{"formula": "aqueous oxidation of the Si-Si bond of SiH3-SiH3 (a cluster model of silicon) by HO2⁻", "case": "3 extra explicit H2O, [etchant] = 1 M, multistep oxidation, not the lowest path found", "xc": "DLPNO-CCSD(T)/CBS//B3LYP-D4 plus ωB97M-V/SMD solvation", "remark": "this method missed its lab check", "Gibbs energy barrier at 25 °C (largest rise from the reactants or any minimum reached first) [kJ/mol]": 45.9}
{"formula": "amorphous In-Ga oxide (In:Ga = 1:2)", "case": "H atom (neighbours In at 1.75 Å (which has 5 O), In at 1.98 Å (4 O); nearest O at 2.38 and 2.54 Å) at interstitial H (charge -1; as H on metal; nearest metals In at 1.8 Å, In at 2.0 Å, Ga at 2.8 Å, In at 3.0 Å and In at 3.6 Å)", "xc": "LAK on r2SCAN geometries", "remark": "such values missed their lab check, which had only other elements; a learned potential made the glass; usually not the lowest form at this charge; includes a lasting rearrangement of the glass", "quadrupole coupling C_Q of ²H [MHz]": 0.083, "field-gradient asymmetry η": 0.10}
{"formula": "OH-terminated amorphous SiO2 (4.1 OH nm⁻²)", "case": "Hf atom (bonded to 4 Br, and to 2 O of the surface) of intact adsorbed HfBr4, adsorbed at a surface density of 0.69 × 10¹⁴ per cm²", "xc": "PBEsol ΔSCF on r2SCAN+rVV10 geometries", "remark": "its lab check passed, but had no case like this; one small patch, and a learned potential made the glass; the surface is metastable, as it has a lower form; its calibration, in a metal, may not carry over; less sure for a transition metal in a compound", "core-level Hf 4f7/2 binding energy (from the vacuum level of the adsorbate-free surface, calibrated to one measured line) [eV]": 22.44}
{"formula": "amorphous mixed oxide of indium, gallium and zinc in the atomic proportions 1:1:4", "case": "Zn atom (bonded to 5 O; to 4 O without the defect; 2.50 Å from the defect) at an O vacancy holding two H (charge +2; as one H on metal and a hydroxyl; the missing O was bonded to 4 Zn; nearest metals Zn at 2.0 Å, Zn at 2.3 Å, Zn at 2.3 Å, Zn at 2.3 Å and Zn at 3.5 Å)", "xc": "r²SCAN", "remark": "such values missed their lab check; a learned potential made the glass", "quadrupole coupling C_Q of ⁶⁷Zn [MHz]": -13.3, "field-gradient asymmetry η": 0.55}
{"formula": "B1 magnesium monoxide", "case": "Pt replacing Mg (Pt_Mg), minimum-energy configuration at every charge state", "xc": "HSE", "remark": "not checked against measurements", "relaxation volume (charge 0) [Å³]": 7.4}
{"formula": "c-elemental silicon", "case": "interstitial Y (Y_i), M_tot = 0 μ_B at q = +3, M_tot = 1 μ_B at q = +2", "xc": "HISS", "remark": "such barriers missed their lab check, and real ones can be far lower", "classical capture barrier from the configuration-coordinate curves (hole capture at charge +2) [eV]": 0.43, "Marcus capture barrier (hole capture at charge +2) [eV]": 0.50}
{"formula": "β-Si3N4(0001) with surface densities of 6.0 nm⁻² for NH2 and 6.0 nm⁻² for NH", "case": "band of the symmetric N-H stretch of hydrogen-bonded NH2 bonded to two Si (one mode per cell) at the reacting site after the step N-MoCl4* + NH3 → N-MoCl3(NH2)* + HCl (earlier: MoCl5 binds at N-H and loses Cl as HCl; one surface proton had also moved), cell area 1.5 nm²", "xc": "r2SCAN+rVV10", "remark": "such values missed their lab check in r2SCAN+rVV10; the product may have lower forms", "harmonic wavenumber [cm-1]": 2971, "harmonic wavenumber with D in place of H [cm-1]": 2168}
{"formula": "reaction HCl* → Cl* + H* on Si/Ti-terminated C54-TiSi2(131) (axes a < b < c)", "xc": "rev-vdW-DF2", "remark": "this method missed its lab check; probably too high; no saddle, as the path falls straight to the products; a reactant or product has no intact minimum", "energy of the proposed path's top relative to the gas-phase reactant [eV]": -0.71}
{"formula": "ligand-exchange reaction Si(CH3)3(N(CH3)2) + Si2H6 → SiH(CH3)2(N(CH3)2) + CH3SiH2SiH3 in the gas phase", "xc": "r2SCAN-D4//ωB97X-D3(BJ)", "remark": "not checked against measurements", "reaction enthalpy at 298 K [kJ/mol]": 7.9}
{"formula": "amorphous Ga-Zn oxide (Ga:Zn = 1:1)", "case": "Zn atom (neighbours O at 1.88, 2.03, 2.03 and 2.06 Å; H at 2.00 Å; nearest metal Ga at 2.78 Å; 2.0 Å from the defect) at interstitial H (charge 0; as H on metal; nearest metals Zn at 1.7 Å, Zn at 2.0 Å, Ga at 3.0 Å, Ga at 3.1 Å and Ga at 3.1 Å)", "xc": "LAK on r2SCAN geometries", "remark": "a learned potential made the glass; this form is never the stable one in HSE06", "net s spin on the atom (in its PAW sphere) [electrons]": -0.008, "net p spin on the atom (in its PAW sphere) [electrons]": -0.004, "net d spin on the atom (in its PAW sphere) [electrons]": 0.053}
{"formula": "copper", "sg": "Fm-3m", "case": "Ir impurity", "xc": "RPBE on r2SCAN geometries", "remark": "the same calculation in r2SCAN missed its lab check on differences between solutes", "equilibrium activation energy of diffusion by vacancies, from its most stable site [eV]": 2.32}
{"formula": "HfN", "sg": "Fm-3m", "case": "H trapped at a vacancy of Hf, H next to 1 N, including the vacancy's formation, H taken from H2 gas, removed Hf referred to the pure element", "xc": "PBEsol on rescaled r2SCAN geometries", "remark": "not checked against measurements", "solution energy (without zero-point energy) [eV]": 2.99, "solution energy (with zero-point energy from r2SCAN) [eV]": 3.14}
{"formula": "OH-terminated amorphous InGaZnO4 (6.9 OH nm⁻²)", "case": "reaction O-H* + SiCl4 → O-SiCl3* + HCl (first ligand exchange), 1.16 nm² supercell", "xc": "HSE06-D3(BJ)//r2SCAN+rVV10", "remark": "one patch of a glass that a learned potential made", "computed gap of the thin slab with its surface states (before the step) [eV]": 3.01, "highest occupied level of the slab (before the step, relative to vacuum) [eV]": -6.69, "lowest unoccupied level of the slab (before the step, relative to vacuum) [eV]": -3.68, "computed gap of the thin slab with its surface states (at the transition state) [eV]": 2.91, "computed gap of the thin slab with its surface states (after the step, with any gaseous product gone) [eV]": 2.94, "highest occupied level of the slab (after the step, with any gaseous product gone, relative to vacuum) [eV]": -6.88}
{"formula": "gas-phase reaction HfCl4(AsH3) → HfCl4 + AsH3", "xc": "CCSD(T)//PBE0-D3(BJ)", "remark": "not checked against measurements", "bond dissociation enthalpy at 298 K [kJ/mol]": 27.4}
{"formula": "clean wurtzite ZnO(10-10) surface", "case": "reaction Zn* + 2 CH3OH(g) → Zn vacancy holding 2 H + Zn(OCH3)2(g) at a top Zn atom (originally bonded to 3 O), 1.34 nm² surface cell", "xc": "HSE06-D3(BJ)//r2SCAN+rVV10", "remark": "r2SCAN+rVV10 missed its lab check on which materials etch", "overall reaction energy per atom removed [eV]": 1.06}
{"formula": "tetragonal P42/nmc ZrO2 co-doped with Sc on 3.12% of cation sites and F on 1.56% of anion sites", "case": "unstressed, disorder represented by a single Zr31ScO63F quasirandom cell", "xc": "r²SCAN", "remark": "not checked against measurements", "mean optical permittivity": 5.03}
{"formula": "Al3Sc", "sg": "Pm-3m", "case": "Ir on Al's site", "xc": "PBEsol + defect scattering theory", "remark": "not checked against measurements", "residual resistivity in the dilute limit [μΩ cm per at.%]": 22.3}
{"formula": "gaseous BF3(NHMe2)", "case": "name: (dimethylamine)trifluoroboron", "xc": "binary-encounter-Bethe (BEB) theory on Hartree-Fock orbitals with an ωB97M-V threshold", "remark": "not checked against measurements; its ionization threshold is unsure", "peak total electron-impact ionization cross section [Å²]": 11.2, "electron energy at the peak of the ionization cross section [eV]": 101}
{"formula": "OH-terminated amorphous HfO2 (6.7 OH nm⁻²)", "case": "N atom (bonded to 2 C and Hf, and to Hf of the surface) of intact adsorbed HfCp(NMe2)3, adsorbed at a surface density of 0.84 × 10¹⁴ per cm²", "xc": "HSE06 ΔSCF on r2SCAN+rVV10 geometries", "remark": "its lab check passed, but had no case like this; one small patch, and a learned potential made the glass; at best metastable, as a reacted form is lower; a bond of the surface opens", "core-level N 1s binding energy (from the vacuum level of the adsorbate-free surface, calibrated to one measured line) [eV]": 402.86}
{"formula": "organosilicate glass (SiCOH) with two methyl groups to three Si (modelled as Si27C18O45H54)", "case": "reaction Si-CH3 + HCl → Si-Cl + CH4 of one molecule with one Si-CH3 bond, at one 1.84 Å bond picked as typical, with the attacked Si bonded to 3 O and 1 C, and the leaving C to 3 H and 1 Si at angles of 107°, 112° and 113° to the bond", "xc": "PBE0-D3(BJ) on r2SCAN+rVV10 geometries", "remark": "the glass is a bond-switching model", "computed gap of the cell at Γ (before the molecule comes) [eV]": 7.91, "computed gap of the cell at Γ (with the molecule beside it, before it reacts) [eV]": 7.92, "computed gap of the cell at Γ (at the transition state) [eV]": 6.38, "computed gap of the cell at Γ (in the product) [eV]": 7.95}
{"formula": "the reaction O2* → 2 O* on Ru(0001) precovered with 5.9 C2H5 per nm²", "case": "1.02 nm² cell", "xc": "harmonic transition-state theory on optB88-vdW//rev-vdW-DF2", "remark": "the same calculation in rev-vdW-DF2 missed its lab check on clean surfaces' barriers; an adsorbed state may be short-lived; no saddle was found on the path", "log10 of the forward rate constant in s⁻¹ (200 °C)": 12.8, "log10 of the forward rate constant in s⁻¹ (300 °C)": 12.9, "log10 of the forward rate constant in s⁻¹ (400 °C)": 13.0}
{"formula": "gaseous In(allyl)Me2", "case": "name: (allyl)dimethylindium", "xc": "binary-encounter-Bethe (BEB) theory on Hartree-Fock orbitals with an ωB97M-V threshold", "remark": "not checked against measurements", "total electron-impact ionization cross section at 10 eV [Å²]": 0.491, "total electron-impact ionization cross section at 12 eV [Å²]": 1.32, "total electron-impact ionization cross section at 15 eV [Å²]": 2.91, "total electron-impact ionization cross section at 20 eV [Å²]": 6.78, "total electron-impact ionization cross section at 30 eV [Å²]": 12.2, "total electron-impact ionization cross section at 50 eV [Å²]": 16.8}
{"formula": "hydroxylated α-Al2O3(0001) surface with 15.3 bridging OH groups per nm²", "case": "Cl atom (bonded to B; accepting 2 H bonds from O; one of 3 alike) of intact adsorbed BCl3, adsorbed at a surface density of 0.73 × 10¹⁴ per cm²", "xc": "PBEsol ΔSCF on r2SCAN+rVV10 geometries", "remark": "not checked against measurements; a bond of the surface opens", "core-level Cl 2p3/2 binding-energy shift (relative to Cl bonded to B in gaseous BCl3) [eV]": -3.28}
{"formula": "clean Mo(110) vs. amorphous SiO2 with 4.1 OH/nm²", "case": "initial uptake of tricarbonyl(cycloheptatriene)molybdenum after the inhibitor 3-hexyne (100 Pa; a full layer wherever it stays), under 10 Pa of precursor", "xc": "transition-state theory on rev-vdW-DF2//r2SCAN+rVV10 (no better than guessing on published processes)", "remark": "this method missed its lab check on sticking probabilities; first steps on ideal surfaces, not a film's selectivity; one patch of a glass that a learned potential made; the limits are for a further step that takes 1 s or no time; the slab has a lower form; this approach missed its lab check on selectivity; uptake on Mo(110) is rough; uptake on SiO2 may be too low", "lower limit of log10 of the uptake rate on Mo(110) over that on SiO2 (150 °C)": -24.0, "lower limit of log10 of the uptake rate on Mo(110) over that on SiO2 (250 °C)": -20.0, "lower limit of log10 of the uptake rate on Mo(110) over that on SiO2 (350 °C)": -17.2, "upper limit of log10 of the uptake rate on Mo(110) over that on SiO2 (150 °C)": -22.2, "upper limit of log10 of the uptake rate on Mo(110) over that on SiO2 (250 °C)": -16.1, "upper limit of log10 of the uptake rate on Mo(110) over that on SiO2 (350 °C)": -11.9}
{"formula": "H at an interstitial site in amorphous In-Ga-Zn oxide (In:Ga:Zn = 1:3:2 at. ratio)", "case": "mean of O bonded to 1 Ga and 3 Zn", "xc": "r²SCAN", "remark": "a learned potential made the glass; not checked against measurements", "energy relative to the average O site (charge +1) [eV]": -0.16}
{"formula": "bare Si(100), with buckled dimers (p(2×2)) versus amorphous HfO2 with 6.7 OH per nm²", "case": "initial uptake of BCl3 with no inhibitor, precursor at 10 Pa", "xc": "transition-state theory on rev-vdW-DF2//r2SCAN+rVV10 (no better than guessing on published processes)", "remark": "this method missed its lab check on sticking probabilities; first steps on ideal surfaces, not a film's selectivity; one patch of a glass that a learned potential made; the limits are for a further step that takes 1 s or no time; this approach missed its lab check on selectivity; uptake on HfO2 may be too high; uptake on bare Si may be too high", "lower limit of log10 of the uptake rate on bare Si over that on HfO2 (500 °C)": -2.7, "lower limit of log10 of the uptake rate on bare Si over that on HfO2 (600 °C)": -4.2, "upper limit of log10 of the uptake rate on bare Si over that on HfO2 (500 °C)": 0.0, "upper limit of log10 of the uptake rate on bare Si over that on HfO2 (600 °C)": 0.0}
{"formula": "SiMe4 adsorbed on bare rutile TiO2(110)", "case": "coverage 0.87 per nm², intact", "xc": "r2SCAN+rVV10", "remark": "not checked against measurements; depends on the slab's thickness", "adsorption energy (negative if bound) [eV]": -0.81}
{"formula": "CH at an tellurium site in freestanding monolayer 2H-MoTe2", "xc": "r2SCAN+rVV10", "remark": "a carrier spreads over the cell; a lower bound, as the guest's own compounds aren't counted; not checked against measurements", "formation energy when neutral (Mo-rich, with C from graphite and H from H2 gas) [eV]": 1.56, "formation energy when neutral (Te-rich, with C from graphite and H from H2 gas) [eV]": 1.89}
{"formula": "Si-Si bond breaking by HO2⁻ in water via the O-O-preserving pathway for silicon modeled as a SiH(SiH3)2-SiH3 cluster", "case": "explicit solvation by 3 further H2O, 1 mol dm⁻³ etchant, by an associative mechanism", "xc": "PBE0-D3(BJ)/SMD//B3LYP-D4", "remark": "this method missed its lab check", "Gibbs energy barrier at 25 °C (largest rise from the reactants or any minimum reached first) [kJ/mol]": 83.2, "log10 of the Eyring rate per bond in s⁻¹ (25 °C, 1 mol/L of etchant)": -1.8}
{"formula": "fcc metallic silver", "case": "diffusion of the Ni_Ag-v_Ag complex, path: the lowest for long-range travel", "xc": "GGA-PBEsol", "remark": "a rival form or path lies close; this method missed its lab check", "lowest principal value of the saddle's elastic dipole less the ground state's orientation average (positive if it expands the crystal) [eV]": -0.2, "middle principal value of the saddle's elastic dipole less the ground state's orientation average (positive if it expands the crystal) [eV]": 1.6, "highest principal value of the saddle's elastic dipole less the ground state's orientation average (positive if it expands the crystal) [eV]": 5.8}
{"formula": "Si2Cl6 adsorbed on Si-terminated NbSi2(10-12)", "xc": "detailed balance with unit sticking on r2SCAN+rVV10//rev-vdW-DF2", "remark": "the same calculation in rev-vdW-DF2 missed its lab check on binding energies", "log10 of the desorption rate constant in s⁻¹ (200 °C)": 11.9, "log10 of the desorption rate constant in s⁻¹ (300 °C)": 12.7, "log10 of the desorption rate constant in s⁻¹ (400 °C)": 13.3}
{"formula": "Nb_Ti in a-Ti42C17N41", "case": "site average", "xc": "r²SCAN", "remark": "a learned potential made the glass", "Bader charge of Nb [e]": 1.98, "Bader volume of Nb [Å³]": 11.2, "magnetic moment of Nb [μB]": 0.0, "distance from Nb to its nearest atom [Å]": 2.03}